Calculated properties

Calculations on C₂HgN₂Se₂ (space group #14) with TASK (remark: doubtful) yield a hole conductivity effective mass (directional harmonic mean) of 1.374 mₑ. Calculations on Cd5MgSSe5 (space group P3m1) with HLE17 yield a hole conductivity effective mass (directional harmonic mean) of 0.513 mₑ. Calculations on Cu2TiCl6 (space group R3) with r2SCAN+D3(BJ) (remark: doubtful) yield a hole conductivity effective mass (directional harmonic mean) of 1.493 mₑ. Calculations on CaCdNb₄O₁₂ (space group #12) (-1.5% strain applied along the [010] axis) with r2SCAN (remark: doubtful) yield a hole conductivity effective mass (directional harmonic mean) of 1.713 mₑ.